Simulation summary

1. monoclinic zirconium dioxide (P2$_{1}$/c, No. 14), Hf–C defect pair (Hf$_{\mathrm{Zr}}$–C$_{\mathrm{O}}$), charge state +4, 3-fold coordinated O site, C1 symmetry: DFT-r2SCAN (remark: the structure may be metastable in r2SCAN) average distance between the defect C atom and 2 neighboring O atoms 1.312 angstrom, net spin magnetic moment 0 μ_B